DFT results

GaAlPSb (Cm) was studied in r2SCAN+SOC, where its average electron effective mass equals 0.23 m₀.

Within rev-vdW-DF2, BiSb₃Se₄Te₂ (Cm, #8) (remark: doubtful: the gap is so narrow that the bands may be inverted) is found to have an average electron effective mass of 0.11 m₀.

Al₂As₃Cd₃GaSe₃ (Cm, #8) was studied in DFT (PBEsol), where its average electron effective mass equals 0.06 m₀.

Within DFT (PBEsol), AgAu₂RbSe₂ (C2/m, #12) is found to have an average electron effective mass of 0.33 m₀.

Cd₃MgS₃Se (Cm, #8) was studied in DFT (PBEsol), where its average electron effective mass equals 0.14 m₀.

Within HLE17, RhTeBr (R3m) is found to have an average electron effective mass of 0.78 m₀.

In2SnO5 (Cmcm) was studied in r2SCAN meta-GGA, where its average electron effective mass equals 0.23 m₀.

Within DFT-LDA, an isolated sheet of Janus SSeSn (3 layers thick) is found to have an average electron effective mass of 0.33 m₀.

ordered Cs₀.₄Na₀.₆Br (C2/m, #12) was studied in WC, where its average electron effective mass equals 0.35 m₀.

CdCu₂GeSSe₃ (Cm, #8) was studied in r2SCAN meta-GGA, where its average electron effective mass equals 0.06 m₀.

ordered Hf₀.₇₅Ti₀.₂₅S₂ (R-3m, #166) was studied in TASK, where its average electron effective mass equals 0.67 m₀.

Within r2SCAN meta-GGA, AlAs₄GaIn₃P (C2, #5) is found to have an average electron effective mass of 0.06 m₀.

Within DFT-LDA, Ca₂Cl₂Te (P-3m1, #164) is found to have an average electron effective mass of 0.50 m₀.

Within DFT-LDA, CdO₃SnZn (P2₁/m, #11) is found to have an average electron effective mass of 0.51 m₀.

An isolated sheet of GaI₄Y (C2/m, #12) (3 layers thick) was studied in r2SCAN meta-GGA (remark: doubtful: the result may have an error that comes from the set-up or the analysis), where its average electron effective mass equals 0.69 m₀.

BaO₃Sn₂ (C2/c, #15) was studied in DFT (PBEsol) (remark: doubtful), where its average electron effective mass equals 0.63 m₀.

Within DFT-LDA, AlGaO₆Sc₂ (R-3, #148) is found to have an average electron effective mass of 1.81 m₀.

Within r2SCAN meta-GGA, Al₂As₂ORb₂ (P-1, #2) is found to have an average electron effective mass of 0.36 m₀.

Within TASK, Bi₂GeSe₄ (R3m, #160) is found to have an average electron effective mass of 0.27 m₀.

Within SCAN, In4AlN5 (I-4m2) is found to have an average electron effective mass of 0.06 m₀.

AgCdLiS₃SeSi (P1, #1) was studied in r2SCAN meta-GGA, where its average electron effective mass equals 0.26 m₀.

Pb4O2SBr2 (C2/m) was studied in vdW-DF-cx, where its average electron effective mass equals 0.26 m₀.

Ga3Al2NP4 (Cm) was studied in r2SCAN+D3(BJ), where its average electron effective mass equals 0.19 m₀.

Within MS2, an isolated sheet of BiBrPo (P3m1, #156) (2 layers thick) is found to have an average electron effective mass of 0.21 m₀.

ordered Mg₀.₅Hg₀.₅S (Cm, #8) was studied in mTASK, where its average electron effective mass equals 0.22 m₀.

AgFRaS (P4/nmm, #129) was studied in TASK, where its average electron effective mass equals 0.42 m₀.

Ca₂O₃Zn (Cmc2₁, #36) was studied in r2SCAN+D3(BJ), where its average electron effective mass equals 0.42 m₀.

ordered WSe₀.₅Te₁.₅ (Pmc2₁, #26) was studied in HSE12s, where its average electron effective mass equals 0.46 m₀.

Within r2SCAN+D3(BJ), I₂OTa (C2/m, #12) is found to have an average electron effective mass of 0.83 m₀.

HgS₂Se₂Zn₃ (C2, #5) was studied in DFT (PBEsol), where its average electron effective mass equals 0.09 m₀.

ZnCd3Si4As8 (C2) was studied in r2SCAN meta-GGA, where its average electron effective mass equals 0.10 m₀.

Within DFT (PBEsol), CdHg₂S₄Zn (I-42m, #121) is found to have an average electron effective mass of 0.05 m₀.